DFT results

## double perovskite Ba2LuTaO6, La incorporated on the Ba sublattice (LaBa), 1 in 8
AM05 results
remark: doubtful: it includes the strain energy of another functional's geometry
substitution energy: 0.99 eV

## monoclinic ordered Mg0.5Zn0.5S0.25Te0.75 (#6), P incorporated on the S sublattice (PS), 1 in 4
hybrid DFT (HSE06) results
substitution energy: 2.82 eV

## monoclinic ordered In1.5Ga1.5NAs2 (#8), C incorporated on the N sublattice (CN), 1 in 6
DFT-PBEsol results
substitution energy: 2.02 eV

## hexagonal Y5Si3 (#193), Sn incorporated on the Si sublattice (SnSi), 1 in 12
DFT (LDA) results
remark: doubtful: it includes the strain energy of another functional's geometry
substitution energy: 0.00 eV

## In7GaAs4Sb4 (Pm), Ge substituting for As (site 1 of 4), 1 in 8
hybrid DFT (HSE06) results
remark: doubtful: it includes the strain energy of another functional's geometry
substitution energy: 1.10 eV

## monoclinic Ag2Cr2O7 (#12), Nb incorporated on the Cr sublattice (NbCr), 1 in 6
hybrid DFT (HSE06) results
remark: doubtful: it includes the strain energy of another functional's geometry
substitution energy: -2.17 eV

## orthorhombic Pd2Al (#62), Ga incorporated on the Pd sublattice (GaPd) (site 2 of 2), 1 in 16
MACE-MPA-0 (machine-learned potential) results
substitution energy: 0.73 eV

## hexagonal YRh2Sn (#194), In incorporated on the Sn sublattice (InSn), 1 in 8
DFT-PBEsol results
substitution energy: 0.65 eV

## cubic SrPd4In (#216), Cu incorporated on the Pd sublattice (CuPd), 1 in 16
TM results
remark: doubtful: it includes the strain energy of another functional's geometry
substitution energy: 0.32 eV

## monoclinic ordered SnS1.5Te0.5 (#6), Bi incorporated on the Sn sublattice (BiSn) (site 2 of 4), 1 in 8
MS-PBEl results
remark: doubtful: it includes the strain energy of another functional's geometry
substitution energy: 0.90 eV

## MoSi2-type Au2Al (#139), Zn incorporated on the Al sublattice (ZnAl), 1 in 16
SOGGA11 results
remark: doubtful: it includes the strain energy of another functional's geometry
substitution energy: 0.70 eV

## orthorhombic Sr5Pd2In (#69), La incorporated on the Sr sublattice (LaSr) (3-fold site), 1 in 20
hybrid DFT (HSE06) results
substitution energy: -0.14 eV

## rhombohedral LaPd4ZnAl2 (#166), Ga incorporated on the Zn sublattice (GaZn), 1 in 4
DFT-PBEsol results
substitution energy: -0.16 eV

## orthorhombic TaNb2WS8 (#25), As incorporated on the S sublattice (AsS) (next to 1 Nb and 2 Ta), 1 in 16
r2SCAN+rVV10 results
substitution energy: 2.46 eV

## Hf2MnIr (P4/mmm), Co substituting for Ir, 1 in 8
N12 results
remark: doubtful: it includes the strain energy of another functional's geometry
substitution energy: 1.06 eV

## orthorhombic Cu2GeS3 (#43), P incorporated on the S sublattice (PS) (site 1 of 3), 1 in 12
PET-MAD-S 1.6 (machine-learned potential) results
substitution energy: 1.09 eV

## A15 Ta3Pt, Al incorporated on the Pt sublattice (AlPt), 1 in 8
hybrid DFT (HSE06) results
substitution energy: 0.52 eV

## orthorhombic LaGaO3, Er incorporated on the La sublattice (ErLa), 1 in 8
MACE-MPA-0 (machine-learned potential) results
substitution energy: 0.09 eV

## CsCl-type RuSi (Pm-3m), Sb substituting for Si, 1 in 16
DFT (r2SCAN) results
remark: doubtful
substitution energy: 2.91 eV

## AgP2VS6, Sb substituting for P in a sheet, 1 in 4
DFT (r2SCAN) results
remark: not the ground state; doubtful: the reference from which the result counts may be unsound
substitution energy: 1.39 eV

## triclinic La2W2O9 (#2), P incorporated on the O sublattice (PO) (site 7 of 9), 1 in 18
r2SCAN+D3(BJ)-ATM results
substitution energy: 6.46 eV

## rhombohedral SnSb3 (#166), Al incorporated on the Sb sublattice (AlSb), 1 in 24
DFT-PBEsol results
substitution energy: 0.43 eV

## trigonal Hf3S2Te4 (#156), I incorporated on the Te sublattice (ITe) (site 1 of 4), 1 in 16
rVV10 results
substitution energy: -0.56 eV

## Ti2ZnN (P63/mmc), Sb substituting for Zn, 1 in 8
DFT (r2SCAN) results
substitution energy: -1.16 eV